First-principles data

the Ge5Te6 (110) surface in C2/m (slab thickness = 11.6 Å) was studied in PBEsol (remark: doubtful: the cells may differ in a second way, such as a distortion that only some of them made, so their differences needn't come from the stated change), where its density of states within about 0.2 eV of the Fermi energy equals 0.199 states/eV per atom.
the Pd4Te (010) surface in Fdd2 (slab thickness = 6.6 Å) was studied in r2SCAN, where its density of states within about 0.2 eV of the Fermi energy equals 0.722 states/eV per atom.
Fe5Pt in R-3m was studied in r2SCAN (remark: not the ground state), where its density of states within about 0.2 eV of the Fermi energy equals 0.673 states/eV per atom, its spin polarization around the Fermi energy equals -49.46 % and its maximum local spin moment equals 3.232 Bohr magnetons.
the CoAg2Al2 (110) surface in I4mm (slab thickness = 14.6 Å) was studied in optB88-vdW, where its density of states within about 0.2 eV of the Fermi energy equals 0.543 states/eV per atom, its spin polarization around the Fermi energy equals -17.92 % and its maximum local spin moment equals 0.999 Bohr magnetons.
Within v2-sregTM, the Y2AuSi2 (100) surface in P4/mbm (slab thickness = 6.8 Å) (remark: doubtful) is found to have a density of states within about 0.2 eV of the Fermi energy of 0.541 states/eV per atom.
the Sr6Zn5Al (100) surface in Cmmm (slab thickness = 8.1 Å) was studied in r2SCAN, where its density of states within about 0.2 eV of the Fermi energy equals 0.893 states/eV per atom.
Within HSE06, the Au2Ag8In (110) surface in C2/m (slab thickness = 7.9 Å) (remark: doubtful) is found to have a density of states within about 0.2 eV of the Fermi energy of 0.285 states/eV per atom.
HfZrW2C4 in C2/m was studied in HSE12s, where its density of states within about 0.2 eV of the Fermi energy equals 0.234 states/eV per atom.
Within N12, the (100) surface of YZrBi in P4/nmm (8.6 Å film) is found to have a density of states within about 0.2 eV of the Fermi energy of 1.206 states/eV per atom.
Within HSE06, a thin (110)-oriented layer of CaZnIn4 (~13 Å thick, indexed on the ordered crystal's axes) is found to have a density of states within about 0.2 eV of the Fermi energy of 0.331 states/eV per atom.
Within SG4, the ScRhCuAl (110) surface in F-43m (slab thickness = 8.7 Å) is found to have a density of states within about 0.2 eV of the Fermi energy of 0.613 states/eV per atom.
the Pt8Al (100) surface in I4/mmm (slab thickness = 8.3 Å) was studied in PBEsol, where its density of states within about 0.2 eV of the Fermi energy equals 1.240 states/eV per atom.